Calculated properties

1. ordered AlAs$_{0.25}$Sb$_{0.75}$ [P-4m2, no. 115], +1% uniaxial strain along [100]: DFT-PBEsol E(ε) − E(0) 0.673 meV per atom, uniaxial stress (tension positive) 0.805 GPa
2. NaScAg2Cl6 [R3], +1.5% biaxial strain in the (0001) plane: PET-OMAD-S (machine-learned potential) E(ε) − E(0) 1.489 meV per atom, average in-plane stress (tensile positive) 0.667 GPa